Calculated properties

At the rev-vdW-DF2 level, CH3I adsorbed on Ni-terminated δ-Ni2Si(100) (axes b < a < c) (remark: this method missed its lab check) shows an adsorption energy (negative if bound) of -1.15 eV and a formation energy (against CH4(g), HI(g) and H2(g)) of -0.49 eV.
At the HSE06 ΔSCF level, a Si atom (bonded to 3 O at 1.60 to 1.65 Å and 1 Si at 2.37 Å; bonded to the added O; 0.6 Å into the Si from the interface) at a regular Si-Si bond with added H and OH (charge 0; 0.6 Å into the Si from the interface) in a stack of SiO2-covered Si(001) (model #2) (remark: atoms' shifts narrowly missed their lab check; one small model of the interface; the frozen core made Si's shifts 12% too large in test molecules) shows a core-level Si 2p binding-energy shift (relative to the same atom without the defect) of 0.60 eV.
At the harmonic transition-state theory on RPBE//rev-vdW-DF2 level, the reaction Cu(Cp)* + O* → Cu* + cyclo[CH(O)CHCHCHCH]* on Cu(111) (remark: the saddle is only one stage's, and another may be higher; DFT didn't follow the whole path) shows a log10 of the forward rate constant in s⁻¹ (200 °C, per site at unit coverages) of -2.0, a log10 of the forward rate constant in s⁻¹ (300 °C, per site at unit coverages) of 0.6, a log10 of the forward rate constant in s⁻¹ (400 °C, per site at unit coverages) of 2.4 and a log10 of the backward rate constant in s⁻¹ (300 °C, per site at unit coverages) of 13.1.
According to r2SCAN+rVV10//rev-vdW-DF2, the reaction MoOCl4* + B* → MoOCl3* + BCl* on Mo(110) precovered with 23.2 B per nm² (1.12 nm² cell) (remark: this method puts whole depositions too far uphill; an adsorbed state may be short-lived) has a reaction energy (each species adsorbed separately) of -1.56 eV.
At the r2SCAN on r2SCAN+rVV10 geometries level, an N atom (bonded to H and 2 C) of gaseous N,N'-dimethylacetamidine (HMe-amd) (isolated molecule) shows a Bader charge of N (ground state) of -1.28 e and a Bader charge of N (with the core hole, counting its charge) of -1.28 e.
According to r²SCAN, an O atom (bonded to 2 Ga; 3.29 Å from the defect) at interstitial H (charge +1; as a hydroxyl; nearest metals Ga at 2.5 Å, Ga at 2.5 Å, In at 2.6 Å, Ga at 2.7 Å and In at 3.1 Å) in amorphous multicomponent oxide with In, Ga and Zn cations in a mole ratio of 2:2:1 (remark: not checked against measurements; a learned potential made the glass; without the cell's charged background, about 0.2 eV higher per unit of positive charge; with the core hole its sign may differ) has an initial-state O 1s binding-energy shift (relative to its element's mean in the defect-free film) of -0.57 eV and an initial-state O 1s binding-energy shift (relative to the same atom without the defect) of 0.09 eV.
At the r2SCAN+rVV10 level, TiCl4 adsorbed on a full inhibitor layer of (dimethylamino)trimethylsilane (bound by SiMe3(NMe2) → SiC5H14N* + ½ H2; 1.9 per nm²), less one molecule per cell, on bare Ru(0001) (1.57 nm² cell) shows a shortest distance from the molecule's Cl to the surface's Ru of 2.55 Å, a shortest distance from the molecule's Ti to the surface's Ru of 2.17 Å, a height of the precursor's Ti above the undisturbed layer's top heavy atom of -2.5 Å and a net Bader charge of the adsorbed molecule of -0.92 e.
At the TASK on r2SCAN+rVV10 geometries level, an MFM capacitor at V = 0 (film: Pca21 Hf0.5Zr0.5O2 (001), both electrodes: Mo (110)) (8 cation planes thick, ordered alloy, bcc Mo strained to fit the film, abrupt single-domain model, polarization counted from cubic fluorite, with 1/2 O added and 1/2 H added for each outermost cation at its top interface, at the bottom electrode) (remark: the same calculation in r2SCAN+rVV10 missed its lab check; includes any change in the interface's bonding) shows a change in the electron barrier on polarization switching (pointing away from the electrode minus toward it) of 0.19 eV.